First-principles data

B4Al3NP6 [R3m, no. 160]; r2SCAN; mass density: 2.762 g/cc; mean NN distance: 1.981 Å; unit-cell parameter a: 3.363 Å; cell length c: 59.66 Å; avg. 1NN shell distance (B site): 1.989 Å
Pt2CuAu [I4/mmm]; r2SCAN; mass density: 17.99 g/cc; mean NN distance: 2.751 Å; unit-cell parameter a: 3.891 Å; mean bond length between the Au site and its 12 nearest neighbours: 2.769 Å
Mg2Cu2Sr3P4 [P-3m1, no. 164]; r2SCAN; mass density: 3.902 g/cc; mean NN distance: 2.661 Å; unit-cell parameter a: 4.190 Å; cell length c: 15.75 Å; mean bond length between the Cu site and its 3 nearest neighbours: 2.419 Å
In2YNaCl6 [R3, no. 146]; r2SCAN; mass density: 3.109 g/cc; mean NN distance: 2.756 Å; unit-cell parameter a: 7.499 Å; cell length c: 18.23 Å; mean bond length between the Cl site and its 4 nearest neighbours: 2.971 Å
SnInNb4Hf4 [Cmmm, no. 65]; r2SCAN; mass density: 10.85 g/cc; mean NN distance: 2.942 Å; unit-cell parameter a: 4.916 Å; lattice constant b: 16.72 Å; cell length c: 4.915 Å; mean bond length between the Sn site and its 8 nearest neighbours: 3.041 Å
Pt2Co3Fe [P2/m, no. 10]; PBEsol; mass density: 14.00 g/cc; mean NN distance: 2.510 Å; unit-cell parameter a: 4.452 Å; lattice constant b: 2.632 Å; cell length c: 6.308 Å; conventional unit-cell parameter β: 92.04 degrees
CuIr2 [I4/mmm, no. 139]; r2SCAN; mass density: 18.34 g/cc; mean NN distance: 2.648 Å; unit-cell parameter a: 2.700 Å; cell length c: 11.13 Å; mean bond length between the Cu site and its 12 nearest neighbours: 2.684 Å
CaMgO2 [Pmmn, no. 59]; r2SCAN; mass density: 3.447 g/cc; mean NN distance: 2.171 Å; unit-cell parameter a: 3.147 Å; lattice constant b: 4.608 Å; cell length c: 6.405 Å; mean bond length between the Ca site and its 6 nearest neighbours: 2.338 Å
Mo5VGe2 [P-4m2, no. 115]; r2SCAN; mass density: 9.536 g/cc; mean NN distance: 2.511 Å; unit-cell parameter a: 4.926 Å; cell length c: 4.851 Å; mean bond length between the V site and its 14 nearest neighbours: 2.848 Å
IrPt2Ni [Pmmm]; PBEsol; mass density: 19.39 g/cc; mean NN distance: 2.652 Å; unit-cell parameter a: 2.716 Å; lattice constant b: 3.778 Å; cell length c: 5.348 Å; mean bond length between the Ni site and its 12 nearest neighbours: 2.680 Å
Tl2MgSe4 [P-42m, no. 111]; r2SCAN; mass density: 5.968 g/cc; mean NN distance: 2.616 Å; unit-cell parameter a: 5.949 Å; cell length c: 5.889 Å; mean bond length between the Tl site and its 4 nearest neighbours: 2.681 Å
PdCaGe [P63/mmc, no. 194]; r2SCAN; mass density: 5.794 g/cc; mean NN distance: 2.723 Å; unit-cell parameter a: 4.337 Å; cell length c: 7.712 Å; mean bond length between the Pd site and its 3 nearest neighbours: 2.504 Å
Lu2BaSe4 [Fd-3m, no. 227]; r2SCAN; mass density: 5.842 g/cc; mean NN distance: 2.874 Å; unit-cell parameter a: 12.22 Å; mean bond length between the Se site and its 4 nearest neighbours: 2.895 Å; vs measured: Lu2BaSe4 (CaFe2O4 type, Pnma): density = 6.97 g/cm³ (X-ray)
SnGe [I212121]; r2SCAN; mass density: 5.524 g/cc; mean NN distance: 2.585 Å; unit-cell parameter a: 6.126 Å; lattice constant b: 6.131 Å; cell length c: 12.25 Å; mean bond length between the Sn site and its 4 nearest neighbours: 2.730 Å
Be2CdSTe2 [C222, no. 21]; r2SCAN; mass density: 5.391 g/cc; mean NN distance: 2.465 Å; unit-cell parameter a: 3.926 Å; lattice constant b: 7.004 Å; cell length c: 9.357 Å; mean bond length between the Be site and its 4 nearest neighbours: 2.407 Å
HfBaP2 [R-3m, no. 166]; r2SCAN; mass density: 6.381 g/cc; mean NN distance: 2.809 Å; unit-cell parameter a: 3.965 Å; cell length c: 21.66 Å; mean bond length between the P site and its 3 nearest neighbours: 2.686 Å